Simulation summary

ScTe$_{4}$ (P4/mcc) was studied in r2SCAN+rVV10, where its ρ$_{calc}$ equals 5.91 g cm⁻³, its energy relative to the most stable decomposition products equals 67 meV/atom, its E$_{coh}$ per atom equals 3.50 eV per atom and its density of states at the Fermi level equals 0.36 per eV per atom.
Within r2SCAN+rVV10, tetragonal Zr$_{2}$Si(101) grown on MAX-phase Ti$_{2}$AlN(0001) is found to have a work per unit area to separate the interface into two free surfaces of 3.71 J/m^2, a shortest film–substrate distance of 2.56 Å and a CPD of -1.61 eV.
P-4m2 InGaAs2(001) [zincblende (100)] on F-43m InP(100), fit 2 was studied in r2SCAN+rVV10, where its work per unit area to separate the interface into two free surfaces equals 2.09 J/m^2, its shortest film–substrate distance equals 2.55 Å and its interfacial dipole energy equals -0.0850 eV.
the WC-terminated ζ-Fe2N-structured W$_{2}$C(110)–CoAl(110) interface was studied in r2SCAN+rVV10, where its reversible work per unit area to separate the interface into two free surfaces equals 3.83 J/m^2, its work of adhesion (capped at twice the metal surface energy) equals 3.83 J/m^2, its contact angle equals 64.3 ° and its interfacial distance equals 1.52 Å.
InLa$_{3}$Te$_{2}$ (Immm) was studied in r2SCAN+rVV10, where its ρ$_{calc}$ equals 6.34 g cm⁻³, its energy relative to the most stable decomposition products equals 26 meV/atom, its E$_{coh}$ per atom equals 4.82 eV per atom and its density of states at the Fermi level equals 0.30 per eV per atom.
delafossite PtCoO$_{2}$(01-12) on a rhombohedral NaScO$_{2}$(0001) substrate was studied in r2SCAN+rVV10 with HSE06 band edges (remark: this method failed a lab check: a barrier's change between two metals on one substrate), where its n-type Schottky barrier height equals 4.99 eV and its p-type Schottky barrier height equals 0.799 eV.
Within r2SCAN+rVV10, monolayer InSe on Ga(010) is found to have an unrelaxed W$_{sep}$ of 0.408 J/m^2, an interlayer distance of 2.79 Å, a contact work function of 4.72 eV and an E$_{vac}$(with sheet) − E$_{vac}$(without sheet) of -0.322 eV.
Within r2SCAN+rVV10, L12 VIr$_{3}$(100) grown on tetragonal ZnGa$_{2}$Se$_{4}$(100) is found to have a shortest film–substrate distance of 2.42 Å and an interfacial dipole energy of -0.435 eV.
Within r2SCAN+rVV10 with HSE06 band edges, the 2D heterostructure antimonene/In2Se3-tet (remark: this method failed a lab check: barrier for holes) is found to have a valence band step from antimonene to In$_{2}$Se$_{3}$-tet of -0.553 eV.
Within r2SCAN+rVV10, δ-Ni$_{2}$Si(001) grown on wolframite NiWO$_{4}$(120) is found to have a shortest film–substrate distance of 1.66 Å and an interfacial dipole energy of -0.00353 eV.
Within r2SCAN+rVV10 with HSE06 band edges, trigonal SrGeTeO$_{6}$(0001) with a hexagonal WSe$_{2}$(0001) overlayer is found to have a valence band step from SrGeTeO$_{6}$ to WSe$_{2}$ of 0.821 eV and a conduction band step from SrGeTeO$_{6}$ to WSe$_{2}$ of -3.01 eV.
monolayer MoS2 on ZrC(100) was studied in r2SCAN+rVV10 with HSE06 band edges (remark: this method failed a lab check: a barrier's change between two contacts, against spectra), where its n-type Schottky barrier height equals 0.184 eV and its p-type Schottky barrier height equals 1.89 eV.